VWMn2 [No. 123] by r2SCAN -> magnetization 0.37 T, degree of spin polarisation at the Fermi energy 48 %
Rh2IrPt6 [No. 2] by r2SCAN -> magnetization 0.38 T, degree of spin polarisation at the Fermi energy 5 %
Ta5FeRu4 [No. 123] by r2SCAN -> magnetization 0.094 T, degree of spin polarisation at the Fermi energy 42 %
Sr6InAl2 [Immm] by r2SCAN -> magnetization 0.019 T, degree of spin polarisation at the Fermi energy 18 %
RbTlNiCl6 [No. 149] by r2SCAN+U+rVV10 -> magnetization 0.089 T
Sr3LaZn4 [No. 123] by r2SCAN -> magnetization 0.016 T, degree of spin polarisation at the Fermi energy 4 %
KGdFeO3 [No. 63] by r2SCAN+U -> magnetization 0.34 T
CsCuUS4 [No. 11] by r2SCAN+rVV10 -> magnetization 0.082 T, degree of spin polarisation at the Fermi energy 64 %